DFT results

r2SCAN gives BaMgCu2 [P63/mmc] a colour CIELAB (L*) of 83, a colour CIELAB (a*) of -3, a colour CIELAB (b*) of 15 and a colour CIELAB (C*) of 16.

r2SCAN predicts that the 119Sn Mössbauer spectrum of Ba3ZrSn2O9 [No. 164] has an isomer shift against CaSnO3 or SnO2 (Sn) of 0.06 mm/s, a quadrupole splitting (Sn) of -0.02 mm/s, a field gradient Vzz (Sn) of 0.23 ×10²¹ V/m² and a field gradient's asymmetry (Sn) of 0.00.